First-principles data

With r²SCAN, we obtain for rhombohedral Ta3C2N in R-3m a volumetric mass density of 14.72 g/cm3, a ΔE vs. competing phases of 42 meV atom⁻¹, a cohesive energy (E_coh) of 8.18 eV per atom and an electronic DOS g(EF) of 0.27 per eV per atom.
Calculations on monoclinic Sr2ThMn2As4 in C2/m with r²SCAN yield a volumetric mass density of 5.89 g/cm3, a ΔE vs. competing phases of 53 meV atom⁻¹ and a cohesive energy (E_coh) of 4.23 eV per atom.
Calculations on orthorhombic SnBrF in Pna21 with r2SCAN+rVV10 yield a volumetric mass density of 5.17 g/cm3 and a cohesive energy (E_coh) of 3.59 eV per atom.
Calculations on monoclinic IrGeAs3 in P21 with r²SCAN yield a volumetric mass density of 8.57 g/cm3 and a cohesive energy (E_coh) of 4.19 eV per atom.
Calculations on orthorhombic WOs in Pnma with r²SCAN yield a volumetric mass density of 20.61 g/cm3, a ΔE vs. competing phases of 141 meV atom⁻¹, a cohesive energy (E_coh) of 7.93 eV per atom and an electronic DOS g(EF) of 0.73 per eV per atom.
Calculations on orthorhombic Sr2NbO4 in Cmce with r2SCAN+rVV10 yield a volumetric mass density of 5.44 g/cm3, a ΔE vs. competing phases of 23 meV atom⁻¹, a cohesive energy (E_coh) of 6.25 eV per atom and an electronic DOS g(EF) of 0.23 per eV per atom.
With r2SCAN+D4, we obtain for AsOBr in P21 a volumetric mass density of 3.52 g/cm3 and a ΔE vs. competing phases of 39 meV atom⁻¹.
Calculations on monoclinic TaI2OF5 in Cm with rev-vdW-DF2 yield a volumetric mass density of 4.57 g/cm3 and a ΔE vs. competing phases of 113 meV atom⁻¹.
Calculations on rhombohedral BeHfF6 in R-3 with rev-vdW-DF2 yield a volumetric mass density of 5.20 g/cm3 and a ΔE vs. competing phases of 111 meV atom⁻¹.
With r²SCAN, we obtain for coesite (SiO2) a volumetric mass density of 2.90 g/cm3, a ΔE vs. competing phases of 14 meV atom⁻¹ and a cohesive energy (E_coh) of 6.46 eV per atom. As measured, SiO2 (C2/c) has a density of 2.55 g/cm³ (moganite) and a cohesive energy of 1853.9 kJ/mol (coesite, 298 K, enthalpy of atomisation from thermochemical data).
With r²SCAN, we obtain for orthorhombic RbTaO3 in Amm2 a volumetric mass density of 7.85 g/cm3.
With r2SCAN+rVV10, we obtain for alpha-HgS a volumetric mass density of 8.11 g/cm3, a ΔE vs. competing phases of -158 meV atom⁻¹ and a cohesive energy (E_coh) of 2.15 eV per atom. As measured, HgS (P3121) has a density of 8.19 g/cm³ (cinnabar). As measured, HgS (F-43m) has a cohesive energy of 95 kcal/mol (four-coordinate structure).
Calculations on orthorhombic NaSrNi2N2 in Pmmm with r2SCAN+rVV10 yield a volumetric mass density of 4.50 g/cm3, a cohesive energy (E_coh) of 4.11 eV per atom and an electronic DOS g(EF) of 0.344 per eV per atom.
Calculations on rhombohedral CaMg4SiSb2 in R-3m with r²SCAN yield a volumetric mass density of 3.30 g/cm3, a ΔE vs. competing phases of 7 meV atom⁻¹ and a cohesive energy (E_coh) of 2.96 eV per atom.
With r2SCAN+rVV10, we obtain for K2VO2N in Cmce a volumetric mass density of 2.89 g/cm3, a ΔE vs. competing phases of -26 meV atom⁻¹ and a cohesive energy (E_coh) of 4.84 eV per atom.
Calculations on orthorhombic LaBiSe3 in Pnma with r²SCAN yield a volumetric mass density of 6.78 g/cm3, a ΔE vs. competing phases of 32 meV atom⁻¹ and a cohesive energy (E_coh) of 4.12 eV per atom.
Calculations on tetragonal PdCd3 in I4/mmm with r²SCAN yield a volumetric mass density of 9.93 g/cm3, a ΔE vs. competing phases of 17 meV atom⁻¹, a cohesive energy (E_coh) of 2.08 eV per atom and an electronic DOS g(EF) of 0.27 per eV per atom.
With r²SCAN, we obtain for tetragonal NbPd in P4/mmm a volumetric mass density of 10.28 g/cm3, a cohesive energy (E_coh) of 5.57 eV per atom and an electronic DOS g(EF) of 0.792 per eV per atom.
Calculations on cubic GeCl4 in P-43m with rev-vdW-DF2 yield a volumetric mass density of 2.40 g/cm3 and a ΔE vs. competing phases of 17 meV atom⁻¹.
With DFT-LDA, we obtain for AgI in F-43m a volumetric mass density of 6.09 g/cm3. Measurements on AgI (F-43m) find a density of 5.683 g/cm³ (miersite (α), 303 K).
Calculations on orthorhombic NiMnI4 in Imma with r2SCAN+U yield a volumetric mass density of 5.19 g/cm3 and a ΔE vs. competing phases of 16 meV atom⁻¹.
With r²SCAN, we obtain for tetragonal LaNiPO in P4/nmm a volumetric mass density of 6.13 g/cm3, a ΔE vs. competing phases of -40 meV atom⁻¹, a cohesive energy (E_coh) of 5.83 eV per atom and an electronic DOS g(EF) of 0.33 per eV per atom.
Calculations on monoclinic MgBCH in P2/m with r²SCAN yield a volumetric mass density of 2.12 g/cm3, a ΔE vs. competing phases of 14 meV atom⁻¹ and a cohesive energy (E_coh) of 4.69 eV per atom.
Calculations on cubic Sc2PdAu in Fm-3m with r²SCAN yield a volumetric mass density of 8.76 g/cm3, a ΔE vs. competing phases of 9 meV atom⁻¹, a cohesive energy (E_coh) of 4.77 eV per atom and an electronic DOS g(EF) of 0.68 per eV per atom.
With r2SCAN+rVV10, we obtain for tetradymite-type Sb2Te2Se a volumetric mass density of 6.18 g/cm3, a ΔE vs. competing phases of -10 meV atom⁻¹ and a cohesive energy (E_coh) of 2.86 eV per atom.
Calculations on cubic Tl2PtCl6 in Fm-3m with r2SCAN+rVV10 yield a volumetric mass density of 5.95 g/cm3, a ΔE vs. competing phases of -126 meV atom⁻¹ and a cohesive energy (E_coh) of 3.12 eV per atom. In the lab, it shows a density of 5.76 g/cm³ (290 K).
With r2SCAN+rVV10, we obtain for rhombohedral Nb2PTe2 in R-3m a volumetric mass density of 6.82 g/cm3, a ΔE vs. competing phases of 38 meV atom⁻¹, a cohesive energy (E_coh) of 5.16 eV per atom and an electronic DOS g(EF) of 0.41 per eV per atom.
With r2SCAN+rVV10, we obtain for orthorhombic Li3AuS2 in Ibam a volumetric mass density of 4.64 g/cm3, a ΔE vs. competing phases of -4 meV atom⁻¹ and a cohesive energy (E_coh) of 3.63 eV per atom.
Calculations on tetragonal PdAg2 in I4/mmm with r²SCAN yield a volumetric mass density of 10.84 g/cm3, a ΔE vs. competing phases of 13 meV atom⁻¹ and an electronic DOS g(EF) of 0.35 per eV per atom.
With r2SCAN+rVV10, we obtain for trigonal Rb2Ag3BH4 in P3 a volumetric mass density of 4.17 g/cm3, a ΔE vs. competing phases of 61 meV atom⁻¹, a cohesive energy (E_coh) of 2.90 eV per atom and an electronic DOS g(EF) of 0.15 per eV per atom.
Calculations on Li2Th(CN2)3 in R-3c with r²SCAN yield a volumetric mass density of 3.88 g/cm3 and a cohesive energy (E_coh) of 5.79 eV per atom.
With r²SCAN, we obtain for tetragonal Th2Hg in I4/mcm a volumetric mass density of 12.41 g/cm3, a ΔE vs. competing phases of -16 meV atom⁻¹, a cohesive energy (E_coh) of 4.32 eV per atom and an electronic DOS g(EF) of 1.05 per eV per atom.